crystal & space group & theory & result \\
\hline
orthorhombic Tm(OH)2Cl & Pnma, #62 & Boltzmann equation in r²SCAN+D4 & relative coherence contribution to the lattice thermal conductivity at 300 K (BTE, r2SCAN) 7.00 %; average κL at 300 K (BTE, r2SCAN) 5.22 W m⁻¹ K⁻¹; mean phonon Γ/ω (r2SCAN+vdW, 300 K) 5.3 %; lowest directional κL at 300 K (r2SCAN, phonon BTE) 2.23 W m⁻¹ K⁻¹; κL,max/κL,min (r2SCAN+vdW, 300 K) 3.9 \\
orthorhombic Sr2AgSc2Ge2VO12 & Ibca, #73 & Boltzmann equation in r²SCAN & relative coherence contribution to the lattice thermal conductivity at 300 K (BTE, r2SCAN) 25.08 %; ratio of κL in the most conductive direction to that in the least conductive at 300 K (Boltzmann transport, r²SCAN) 1.16; lowest directional κL at 300 K (r2SCAN, phonon BTE) 2.77 W m⁻¹ K⁻¹; mean phonon Γ/ω (r2SCAN, 300 K) 2.3 %; average κL at 300 K (BTE, r2SCAN) 2.99 W m⁻¹ K⁻¹ \\